* MgZr11Si8 (No. 83): PET-OMat-S (machine-learned potential) lowest zone-centre optic mode frequency (negative when imaginary) 107.6 cm⁻¹
* SbNbS4 (P-6m2), +2% biaxial strain in the (0001) plane: PBE+D3(BJ) lowest zone-centre optic mode frequency (negative when imaginary) 24.92 cm⁻¹
* Ni3Cu3Sn2 (No. 166): PET-OMat-S (machine-learned potential) lowest zone-centre optic mode frequency (negative when imaginary) 45.46 cm⁻¹
* Bi2FeScO6 (P4/mmm): DFT-PBEsol lowest zone-centre optic mode frequency (negative when imaginary) -200.7 cm⁻¹
* wurtzite GaSb (P63mc), -1.5% uniaxial strain along [0001]: DFT-PBEsol lowest zone-centre optic mode frequency (negative when imaginary) 28.79 cm⁻¹
* tin carbide (No. 186): DFT-r2SCAN lowest zone-centre optic mode frequency (negative when imaginary) 58.63 cm⁻¹
* AlGaAs2 (No. 156), with the lattice vectors of AlGaP2: DFT-PBE lowest zone-centre optic mode frequency (negative when imaginary) 39.06 cm⁻¹, average ε∞ 10.33, direction-averaged n(0) 3.214
* α-tungsten trioxide (No. 129), (001) in-plane biaxial strain of -3%, no out-of-plane cell relaxation: DFT-PBEsol lowest zone-centre optic mode frequency (negative when imaginary) -174.8 cm⁻¹
* HfZrO4 (P-4m2): rev-vdW-DF2 lowest zone-centre optic mode frequency (negative when imaginary) 106.6 cm⁻¹
* In3Na5O4 (C2/m): SevenNet-0 (machine-learned potential) lowest zone-centre optic mode frequency (negative when imaginary) -68.18 cm⁻¹
* SnSi3CGe3 (No. 38): PET-OMat-S (machine-learned potential) lowest zone-centre optic mode frequency (negative when imaginary) 44.79 cm⁻¹
* Mg3Zn3W2N8 (No. 6): DFT-PBEsol lowest zone-centre optic mode frequency (negative when imaginary) 106.8 cm⁻¹, average ε∞ 5.892, direction-averaged n(0) 2.427